Simulation summary

crystal	system	functional	remark	breaking Ru-O bond distance at the TS [Å]	TS imaginary mode frequency with a frozen slab (absolute value) [cm^-1]	net charge on the adsorbate at the saddle point (Bader partitioning) [e]	zero-point energy contribution to the forward activation barrier [eV]
surface reaction RuO(acac)(ads) → Ru(acac)(ads) + O(ads) on Ru(10-15)	acac: acetylacetonate	rev-vdW-DF2	-	3.16	145	-1.27	-0.02
reaction Ru(OH)* → Ru* + OH* on Ru/Si-terminated CsCl-type RuSi(110)	-	rev-vdW-DF2	the surface itself rearranges	2.91	94	-1.38	-0.01